Simulation summary

With rev-vdW-DF2, we obtain for a bilayer of GaSe-type Ga2SSe (S-Ga-Ga-Se from the bottom) on HfS2 in AbC AbbA stacking (sites lettered from the bottom, anions in capitals, strained to a common lattice) (remark: not checked against measurements) a ΔV (top vacuum − bottom vacuum) of 255.9 mV, an interlayer shear mode frequency in the rigid-layer approximation of 16.4 cm^-1 and a LB mode frequency (rigid-layer approximation) of 29.5 cm^-1. With rev-vdW-DF2, we obtain for bilayer WSSe with the Se–Se interface (S–W–Se/Se–W–S) and AbA BcB stacking (compressed along the stacking direction at 8 GPa, stacking written bottom first, anions in caps) (remark: not checked against measurements) a ΔV (top vacuum − bottom vacuum) of -109.4 mV, an interlayer shear mode frequency in the rigid-layer approximation of 30.7 cm^-1, a LB mode frequency (rigid-layer approximation) of 53.8 cm^-1, an energy separation of the two uppermost valence bands at the K point of 155 meV and a change in average atomic-site electrostatic potential from the bottom layer to the top layer of -104.5 mV. Calculations on an anti-aligned MgBr$_{2}$-on-HfSe$_{2}$ bilayer in the AbC BaC registry (atomic planes listed from the bottom, A/B/C for anions, layers strained to share one in-plane unit cell) with rev-vdW-DF2 (remark: not checked against measurements) yield a ΔV (top vacuum − bottom vacuum) of 82.3 mV, an interlayer shear mode frequency in the rigid-layer approximation of 11.9 cm^-1 and a LB mode frequency (rigid-layer approximation) of 29.1 cm^-1. Calculations on an antiparallel bilayer of CdI2-type ZnBr2 on SnSe2 midway between AbC AcB and AbC BaC stacking (atomic planes listed from the bottom, A/B/C for anions, layers strained to share one in-plane unit cell) with rev-vdW-DF2 (remark: not checked against measurements) yield a ΔV (top vacuum − bottom vacuum) of 101.7 mV. Calculations on a ZrSSe (Se-Zr-S from the bottom) on SnSe$_{2}$ bilayer with both layers on AbC sites (atomic planes listed from the bottom, A/B/C for anions, layers strained to share one in-plane unit cell) with optB86b-vdW (remark: not checked against measurements) yield a ΔV (top vacuum − bottom vacuum) of 60.4 mV, an interlayer shear mode frequency in the rigid-layer approximation of 17.5 cm^-1 and a LB mode frequency (rigid-layer approximation) of 31.8 cm^-1. With HSE06-D3(BJ) on r²SCAN+rVV10 geometries, we obtain for a parallel bilayer of CdI2-type ZnCl2 on GaS midway between AbbA BcA and AbbA CaB stacking (atomic planes listed from the bottom, A/B/C for anions, layers strained to share one in-plane unit cell) (remark: not checked against measurements) a ΔV (top vacuum − bottom vacuum) of 63.4 mV. With optB86b-vdW, we obtain for a parallel bilayer of CdI2-type ZnBr2 on PtSe2 in AbC BcA stacking (sites lettered from the bottom, anions in capitals, strained to a common lattice) (remark: not checked against measurements) a ΔV (top vacuum − bottom vacuum) of 164.2 mV, an interlayer shear mode frequency in the rigid-layer approximation of 14.0 cm^-1 and a LB mode frequency (rigid-layer approximation) of 27.2 cm^-1. Calculations on ZrSSe(S-Zr-Se)/GaSe in AbbA CaB stacking, ZrSSe on top and its atoms listed from the bottom (atomic planes listed from the bottom, A/B/C for anions, layers strained to share one in-plane unit cell) with optB86b-vdW (remark: not checked against measurements) yield a ΔV (top vacuum − bottom vacuum) of -40.1 mV, an interlayer shear mode frequency in the rigid-layer approximation of 11.7 cm^-1 and a LB mode frequency (rigid-layer approximation) of 28.9 cm^-1.